DFT results

an O vacancy near the interface of amorphous HfO2 on amorphous In2O3, 1.0 Å into the amorphous HfO2 from interface 1, total charge +2, reaction: among the atoms of H in the O vacancy + H on a nearby anion, a step that breaks In-H, Hf-H and O-H and forms In-H, Hf-H and O-H
functional: DFT (r2SCAN)
remark: one path at one site in one model; a more direct path may be much lower; only H's modes are counted; not checked against measurements
ΔZPE of the forward barrier for H: -0.065 eV
change in forward barrier height due to zero-point energy, deuterated: -0.046 eV
zero-point energy correction to the reverse barrier for hydrogen: -0.064 eV
ZPE(transition state) − ZPE(final state) for deuterium: -0.046 eV
ZPE correction to ΔE_rxn with ordinary hydrogen (protium): 0.000 eV
difference in zero-point energy between products and reactants, with deuterium: 0.000 eV

an O vacancy near the interface of monoclinic HfO2(001) on amorphous SiO2, 2.5 Å into the monoclinic HfO2 from interface 1, total charge +2, reaction: H in the O vacancy + H on a nearby anion → the vacancy + H2
functional: DFT (r2SCAN)
remark: one path at one site in one model; only H's modes are counted; not checked against measurements
ΔZPE of the forward barrier for H: -0.117 eV
change in forward barrier height due to zero-point energy, deuterated: -0.083 eV
zero-point energy correction to the reverse barrier for hydrogen: -0.072 eV
ZPE(transition state) − ZPE(final state) for deuterium: -0.051 eV
ZPE correction to ΔE_rxn with ordinary hydrogen (protium): -0.045 eV
difference in zero-point energy between products and reactants, with deuterium: -0.032 eV

a Si dangling bond (backed by one Ge, one O and one Si) near the interface of HfO2/SiO2 on Si0.75Ge0.25(001) strained to Si, 0.6 Å into the Si0.75Ge0.25 from interface 1, the upper (001) face of Si0.75Ge0.25 against SiO2, total charge 0, reaction: Si-H + H′2 → Si-H′ + HH′
functional: DFT (r2SCAN)
remark: one path at one site in one model; more than one step, with one saddle converged; only H's modes are counted; the same calculation in HSE06 missed its lab check
ΔZPE of the forward barrier for H: -0.044 eV
change in forward barrier height due to zero-point energy, deuterated: -0.031 eV
zero-point energy correction to the reverse barrier for hydrogen: -0.013 eV
ZPE(transition state) − ZPE(final state) for deuterium: -0.009 eV
ZPE correction to ΔE_rxn with ordinary hydrogen (protium): -0.031 eV
difference in zero-point energy between products and reactants, with deuterium: -0.022 eV

V_O near the a-Al2O3/a-In3GaZn2O8 interface, 1.3 Å into the amorphous In3GaZn2O8 from interface 1, total charge +2, reaction: H in the O vacancy + H on a nearby anion → the vacancy + H2
functional: DFT (r2SCAN)
remark: one path at one site in one model; only H's modes are counted; not checked against measurements
ΔZPE of the forward barrier for H: -0.086 eV
change in forward barrier height due to zero-point energy, deuterated: -0.061 eV
zero-point energy correction to the reverse barrier for hydrogen: 0.002 eV
ZPE(transition state) − ZPE(final state) for deuterium: 0.002 eV
ZPE correction to ΔE_rxn with ordinary hydrogen (protium): -0.088 eV
difference in zero-point energy between products and reactants, with deuterium: -0.063 eV

an O vacancy near the interface of amorphous Al2O3 on bixbyite In2O3(001), 1.9 Å into the amorphous Al2O3 from interface 1, total charge 0, reaction: the O vacancy + H2 → 2 H on its cations
functional: DFT (r2SCAN)
remark: one path at one site in one model; only H's modes are counted; not checked against measurements
ΔZPE of the forward barrier for H: -0.133 eV
change in forward barrier height due to zero-point energy, deuterated: -0.094 eV
zero-point energy correction to the reverse barrier for hydrogen: -0.159 eV
ZPE(transition state) − ZPE(final state) for deuterium: -0.113 eV
ZPE correction to ΔE_rxn with ordinary hydrogen (protium): 0.026 eV
difference in zero-point energy between products and reactants, with deuterium: 0.018 eV

a Si dangling bond (backed by two Si and one O) near the interface of HfO2/SiO2 on Si(001), 0.6 Å into the Si from interface 1, the upper (001) face of Si against SiO2, total charge 0, reaction: Si• + H2O → Si-OH + H
functional: DFT (r2SCAN)
remark: one path at one site in one model; the released atom ends up bonded, not free; an end point may not be fully relaxed; only H's modes are counted; not checked against measurements
ΔZPE of the forward barrier for H: -0.208 eV
change in forward barrier height due to zero-point energy, deuterated: -0.147 eV
zero-point energy correction to the reverse barrier for hydrogen: -0.058 eV
ZPE(transition state) − ZPE(final state) for deuterium: -0.041 eV
ZPE correction to ΔE_rxn with ordinary hydrogen (protium): -0.150 eV
difference in zero-point energy between products and reactants, with deuterium: -0.106 eV

•Ga≡N3 defect near the interface of Si3N4 on polar-face GaN, 0.6 Å into the GaN from interface 1, the Ga face, (0001), of GaN against Si3N4, total charge 0, reaction: Ga-H + HF → Ga-F + H2
functional: DFT (r2SCAN)
remark: one path at one site in one model; a doubtful saddle; no saddle lies above both ends; only H's modes are counted; not checked against measurements
ΔZPE of the forward barrier for H: 0.000 eV
change in forward barrier height due to zero-point energy, deuterated: 0.000 eV
zero-point energy correction to the reverse barrier for hydrogen: -0.020 eV
ZPE(transition state) − ZPE(final state) for deuterium: -0.014 eV
ZPE correction to ΔE_rxn with ordinary hydrogen (protium): 0.020 eV
difference in zero-point energy between products and reactants, with deuterium: 0.014 eV

O vacancy near the a-Al2O3/ZnO(11-20) interface, 2.3 Å into the ZnO from interface 1, total charge +1, reaction: H in the O vacancy → the vacancy + H on a nearby anion
functional: DFT (r2SCAN)
remark: one path at one site in one model; the products have a lower arrangement; only H's modes are counted; not checked against measurements
ΔZPE of the forward barrier for H: -0.035 eV
change in forward barrier height due to zero-point energy, deuterated: -0.025 eV
zero-point energy correction to the reverse barrier for hydrogen: -0.173 eV
ZPE(transition state) − ZPE(final state) for deuterium: -0.122 eV
ZPE correction to ΔE_rxn with ordinary hydrogen (protium): 0.138 eV
difference in zero-point energy between products and reactants, with deuterium: 0.098 eV

an As dangling bond (backed by one As, one Ga and one In) near the interface of Al2O3 on As-terminated In0.5Ga0.5As(001), 1.4 Å into the In0.5Ga0.5As from interface 2, the lower As-terminated (001) face of In0.5Ga0.5As against Al2O3, total charge 0, reaction: As-H → bare As + H in a nearby bond
functional: DFT (r2SCAN)
remark: one path at one site in one model; the bonds that change differ from those named; the reactants have a lower arrangement; only H's modes are counted; not checked against measurements
ΔZPE of the forward barrier for H: -0.074 eV
change in forward barrier height due to zero-point energy, deuterated: -0.052 eV
zero-point energy correction to the reverse barrier for hydrogen: -0.076 eV
ZPE(transition state) − ZPE(final state) for deuterium: -0.054 eV
ZPE correction to ΔE_rxn with ordinary hydrogen (protium): 0.002 eV
difference in zero-point energy between products and reactants, with deuterium: 0.001 eV

O dangling bond (backed by one Si) near the interface of SiO2 on Si0.75Ge0.25(001) strained to Si, 5.3 Å into the amorphous SiO2 from interface 1, total charge 0, reaction: O-H → bare O + H on a nearby anion
functional: DFT (r2SCAN)
remark: one path at one site in one model; only H's modes are counted; not checked against measurements
ΔZPE of the forward barrier for H: -0.088 eV
change in forward barrier height due to zero-point energy, deuterated: -0.062 eV
zero-point energy correction to the reverse barrier for hydrogen: -0.092 eV
ZPE(transition state) − ZPE(final state) for deuterium: -0.065 eV
ZPE correction to ΔE_rxn with ordinary hydrogen (protium): 0.005 eV
difference in zero-point energy between products and reactants, with deuterium: 0.003 eV

Si dangling bond with one back bond each to Ge, O and Si near the SiO2/Si0.5Ge0.5(001) interface (Si0.5Ge0.5 strained to Si), 0.7 Å into the Si0.5Ge0.5 from interface 2, total charge 0, reaction: Si-H → bare Si + H in a nearby bond
functional: DFT (r2SCAN)
remark: one path at one site in one model; only H's modes are counted; the same calculation in HSE06 missed its lab check
ΔZPE of the forward barrier for H: -0.073 eV
change in forward barrier height due to zero-point energy, deuterated: -0.052 eV
zero-point energy correction to the reverse barrier for hydrogen: -0.046 eV
ZPE(transition state) − ZPE(final state) for deuterium: -0.033 eV
ZPE correction to ΔE_rxn with ordinary hydrogen (protium): -0.027 eV
difference in zero-point energy between products and reactants, with deuterium: -0.019 eV

regular Si-N bond near the interface of Si3N4 on Si(001), 0.5 Å into the Si from interface 1, total charge 0, reaction: Si-N + H2 → Si-H + H-N
functional: DFT (r2SCAN)
remark: one path at one site in one model; only H's modes are counted; not checked against measurements
ΔZPE of the forward barrier for H: -0.018 eV
change in forward barrier height due to zero-point energy, deuterated: -0.013 eV
zero-point energy correction to the reverse barrier for hydrogen: -0.157 eV
ZPE(transition state) − ZPE(final state) for deuterium: -0.111 eV
ZPE correction to ΔE_rxn with ordinary hydrogen (protium): 0.139 eV
difference in zero-point energy between products and reactants, with deuterium: 0.098 eV